Simulation summary

| formula | system | functional | remark | change in electron Schottky barrier height on polarization reversal (P away from minus toward the electrode) [eV] |
|---|---|---|---|---|
| short-circuited metal-insulator-metal stack (metal: Pt(111), insulator: wurtzite Al₀.₆₇Sc₀.₃₃N(0001)) | 8 cation planes thick, ordered alloy with zigzag chains of the rarer cation, fcc Pt strained to fit the film, abrupt single-domain model, with Hf in place of all the outermost cations at its top interface, at the bottom electrode | PBEsol with a finer k-mesh on r²SCAN+rVV10 geometries | the same calculation in r2SCAN+rVV10 missed its lab check; includes any change in the interface's bonding | -0.29 |
| short-circuited Pt(001)/PbZr₀.₅Ti₀.₅O₃(001)/Pt(001) capacitor with a tetragonal P4mm film | 16 cation planes thick, ending in (Zr,Ti)O2 below and PbO above, ordered alloy, fcc Pt strained to fit the film, abrupt single-domain model, at the top electrode | RPBE on r²SCAN+rVV10 geometries | the same calculation in r2SCAN+rVV10 missed its lab check; includes any change in the interface's bonding | 0.76 |
| short-circuited CoSi₂(111)/Ga₀.₆₇Sc₀.₃₃N(0001)/CoSi₂(111) capacitor with a wurtzite film and Si-terminated electrodes | 8 cation planes, zigzag-chain alloy, strained fluorite-type CoSi₂ electrodes, atomically sharp interfaces, single domain | RPBE on r²SCAN+rVV10 geometries | the same calculation in r2SCAN+rVV10 missed its lab check; includes any change in the interface's bonding | -0.59 |
| short-circuited TiN(111)/Pca2_1-Hf₀.₅Zr₀.₅O₂(001)/TiN(111) heterostructure with each electrode terminated by its N plane | 8 cation planes thick, ordered alloy, rock-salt TiN strained to fit the film, abrupt single-domain model, polarization counted from cubic fluorite, with 1 O removed for each outermost cation at its top interface, at the top electrode | PBEsol with a finer k-mesh on r²SCAN+rVV10 geometries | the same calculation in r2SCAN+rVV10 missed its lab check; an electrode reconstructed; includes any change in the interface's bonding | 1.53 |
| Pca2_1 Hf₀.₅Zr₀.₅O₂(111) ferroelectric capacitor with Pt(111) electrodes under short-circuit boundary conditions | 6 cation planes thick, ordered alloy, fcc Pt strained to fit the film, abrupt single-domain model, polarization counted from cubic fluorite, with 1/2 O added and 1/2 H added for each outermost cation at its top interface, at the bottom electrode | PBEsol on r²SCAN+rVV10 geometries | the same calculation in r2SCAN+rVV10 missed its lab check; an electrode reconstructed; includes any change in the interface's bonding | 0.13 |
| CoSi₂(001)/Pca2_1-ZrO₂(001)/CoSi₂(001) junction in short circuit with Co termination of both electrodes | 8 cation planes in the film, lattice mismatch taken up by straining the CaF2-type CoSi₂, sharp-interface monodomain model, polarization relative to the cubic fluorite parent | LDA on r²SCAN+rVV10 geometries | the same calculation in r2SCAN+rVV10 missed its lab check; includes any change in the interface's bonding | -1.41 |
| short-circuited TaN(111)/Pca2_1-Hf₀.₅Zr₀.₅O₂(001)/TaN(111) heterostructure with each electrode terminated by its Ta plane | 8 cation planes thick, ordered alloy, rock-salt TaN strained to fit the film, abrupt single-domain model, polarization counted from cubic fluorite, with 1/2 H added for each outermost cation at its top interface, at the bottom electrode | LDA on r²SCAN+rVV10 geometries | the same calculation in r2SCAN+rVV10 missed its lab check; an electrode reconstructed; includes any change in the interface's bonding | -0.74 |
| short-circuited ZrB₂(0001)/Pca2_1-HfO₂(001)/ZrB₂(0001) heterostructure with each electrode terminated by its Zr plane | film: 8 cation layers, single domain, electrodes: AlB₂-type ZrB₂ strained to film, interfaces: abrupt, polarization reference: cubic fluorite | RPBE on r²SCAN+rVV10 geometries | the same calculation in r2SCAN+rVV10 missed its lab check; includes any change in the interface's bonding | 0.62 |